First-principles data

1. ordered CuGaS0.5Se1.5 in C2, #5: AM05 effective mass of electrons 0.06 mₑ
2. ordered Mg0.25Cd0.25Zn0.5S in R3m, #160: r²SCAN effective mass of electrons 0.21 mₑ